CaIr2Si2Sr in P4mm, #99
functional: PET-OMat-S (machine-learned potential)
polycrystalline shear modulus in the Voigt-Reuss-Hill approximation: 42.55 GPa
E_VRH: 100.2 GPa
stiffness matrix element C11: 186.8 GPa
stiffness matrix element C12: 58.59 GPa
stiffness matrix element C13: 24.38 GPa
stiffness matrix element C33: 35.34 GPa

HfIrCu in Cmcm
functional: r2SCAN
mean density of states in a window of roughly ±0.2 eV centred on EF: 0.561 states/eV per atom